Simulation summary

Ag4PbGeSe2Te4 (Cm, no. 8) by DFT (r2SCAN) => density of states within about 0.4 eV of the Fermi level 0.452 states/eV per atom
Ga2SbNAs2 (P3m1, no. 156) by DFT (LDA) => density of states within about 0.4 eV of the Fermi level 0.288 states/eV per atom
AgSb2Cl12 (P-1, no. 2) by r2SCAN+D3(BJ) => density of states within about 0.4 eV of the Fermi level 0.301 states/eV per atom, shear modulus (Hill average) 8.56 GPa, Young's modulus (Hill average) 21.62 GPa, Poisson's ratio (Hill average) 0.263
ZrCoSi (Pnma, no. 62), under biaxial strain of +1.5% in the (100) plane by DFT (r2SCAN) => density of states within about 0.4 eV of the Fermi level 0.677 states/eV per atom, energy relative to the unstrained cell 7.445 meV/atom, mean in-plane stress, positive in tension 5.244 GPa
Pt2Al (Pnma, no. 62), under biaxial strain of +1% in the (100) plane by DFT (PBEsol) => density of states within about 0.4 eV of the Fermi level 0.375 states/eV per atom, energy relative to the unstrained cell 3.153 meV/atom, mean in-plane stress, positive in tension 3.542 GPa
Pt7Ni5 (Pmm2, no. 25), under biaxial strain of +1% in the (010) plane by DFT (r2SCAN) => density of states within about 0.4 eV of the Fermi level 0.807 states/eV per atom, spin polarisation near the Fermi level -38.68 %, largest spin moment on one atom 1.085 μB, energy relative to the unstrained cell 3.239 meV/atom, mean in-plane stress, positive in tension 3.861 GPa
Hf6NO (P-3, no. 147), under biaxial strain of +2% in the (0001) plane by DFT (r2SCAN) => density of states within about 0.4 eV of the Fermi level 0.512 states/eV per atom, mean in-plane stress, positive in tension 5.738 GPa
Ca2LaAg2Ga7 (R-3m, no. 166), keeping the Ca2LaAg2Al7 lattice by r2SCAN-L => density of states within about 0.4 eV of the Fermi level 0.382 states/eV per atom
Ti5NbCu6 (Immm, no. 71) by DFT (r2SCAN) => density of states within about 0.4 eV of the Fermi level 0.946 states/eV per atom
In2SnSe (Pmn21, no. 31) by DFT (PBEsol) (remark: doubtful) => density of states within about 0.4 eV of the Fermi level 0.154 states/eV per atom
CuWS4 (P2/c, no. 13) by DFT (PBEsol) => density of states within about 0.4 eV of the Fermi level 0.517 states/eV per atom
Ti2SnPtS8 (P2/m), -0.5% biaxial strain in the (001) plane by GFN1-xTB (tight binding) (remark: doubtful: it relaxed to a cell whose proportions differ from the given one's by over 8%) => density of states within about 0.4 eV of the Fermi level 0.571 states/eV per atom, energy relative to the unstrained cell 0.240 meV/atom, mean in-plane stress, positive in tension -0.629 GPa
ZnTi2O4 (Fd-3m), +1% biaxial strain in the (111) plane by DFT (r2SCAN) => density of states within about 0.4 eV of the Fermi level 0.575 states/eV per atom, energy relative to the unstrained cell 1.435 meV/atom, mean in-plane stress, positive in tension 2.332 GPa
TaWZr2S8 (P3m1, no. 156) by rVV10 => density of states within about 0.4 eV of the Fermi level 0.354 states/eV per atom, shear modulus (Hill average) 21.52 GPa, Young's modulus (Hill average) 56.33 GPa, elastic constant C11 159.2 GPa, elastic constant C12 60.69 GPa, elastic constant C13 10.46 GPa
Ti6PdSn (P3) by r2SCAN+SOC (remark: doubtful: the average over energy may be far from the value at the Fermi level itself, and can even change the other way) => density of states within about 0.4 eV of the Fermi level 1.081 states/eV per atom
Ti3TaC3 (Cmcm, no. 63), under biaxial strain of -1.6% in the (010) plane by DFT (PBEsol) => density of states within about 0.4 eV of the Fermi level 0.341 states/eV per atom, energy relative to the unstrained cell 9.870 meV/atom, mean in-plane stress, positive in tension -9.105 GPa
SrCa3MgIn3 (R3m, no. 160), ordered R3m structure with 50% unlike-atom pairs by DFT (PBEsol) => density of states within about 0.4 eV of the Fermi level 0.537 states/eV per atom
Au9In3Bi2Sb (R3, no. 146) by MN15-L => density of states within about 0.4 eV of the Fermi level 0.324 states/eV per atom
W5Ge3 (I4/mcm, no. 140), [100], [001] shear strain component = +3% by DFT (r2SCAN) => density of states within about 0.4 eV of the Fermi level 0.577 states/eV per atom, energy relative to the unstrained cell 3.361 meV/atom, shear stress 2.383 GPa
FeNi7B4 (Cmm2, no. 35), [001], [010] shear strain component = +3% by HSE12 => density of states within about 0.4 eV of the Fermi level 0.202 states/eV per atom, spin polarisation near the Fermi level -12.14 %, largest spin moment on one atom 3.135 μB
HfScCu2Si2 (P21/m, no. 11), under biaxial strain of +1.2% in the (100) plane by SG4 => density of states within about 0.4 eV of the Fermi level 0.449 states/eV per atom
Co3FeSe4S4 (C2/m, no. 12) by hybrid DFT (HSE06) => density of states within about 0.4 eV of the Fermi level 0.324 states/eV per atom, spin polarisation near the Fermi level 5.15 %, largest spin moment on one atom 2.544 μB
Fe7Co5PtNi (P4mm), at 20 GPa by PBEsol+SOC => density of states within about 0.4 eV of the Fermi level 1.014 states/eV per atom, largest spin moment on one atom 2.695 μB, largest orbital moment on one atom, in size 0.061 μB
AgAu7CuSn2 (Cm, no. 8), ε_[100] = -0.75%, uniaxial by DFT (r2SCAN) => density of states within about 0.4 eV of the Fermi level 0.303 states/eV per atom, energy relative to the unstrained cell 0.072 meV/atom, uniaxial stress, positive in tension -0.251 GPa